With DFT-r2SCAN, we obtain for orthorhombic PbSnMn (Ima2, No. 46) (remark: doubtful: it includes the strain energy of another functional's geometry) an energy of mixing from MnSn2 and MnPb2 in the I4/mcm structure of 40.40 meV/atom.